Calculated properties

| formula | system | theory | mean length of its Ga-N bonds to the surface (before the kick) [Å] | Bader charge of the kicked Ga (before the kick) [e] | mean Bader charge of the N bonded to it (before the kick) [e] |
|---|---|---|---|---|---|
| clean GaN(10-10) surface | recoil ejection of Ga from the surface, PKA: Ga with 3 Ga–N bonds to the surface, depth from topmost atom: 0.26 Å, direction: outward normal, cell: 0.99 nm², temperature: 0 K | r2SCAN | 1.87 | 1.49 | -1.55 |